Calculated properties

Formula & Symmetry & Theory & Result \\
\hline
CuV5O12 & C2, #5 & r2SCAN meta-GGA & V/N 13.2 Å³/atom \\
BaSb2O4 & C2/m, #12 & r2SCAN meta-GGA & ε_elec from r2SCAN 3.71 \\
CaHfIr2 & P4/mmm, #123 & r2SCAN meta-GGA & density ρ 13.54 g cm⁻³; energy above the convex hull of competing phases -2 meV atom⁻¹; energy of cohesion 6.47 eV/atom; N(E_F) 0.29 per eV per atom \\
CaAgGa & P-6m2, #187 & r2SCAN meta-GGA & heat of formation -0.42 eV/atom \\
BS & P63/mmc & HSE06 hybrid DFT & calculated E_g (direct) 3.98 eV \\
La20Ag3AuS32(312) slab & I-4, #82 & r2SCAN meta-GGA & E_surf 0.61 J/m^2 \\
Cu2NiMn3O8 & R-3m & r2SCAN meta-GGA & heat of formation -1.61 eV/atom \\
Nb2CS MAX phase & P63/mmc & r2SCAN meta-GGA & rigidity modulus 99 GPa; Young modulus 254 GPa \\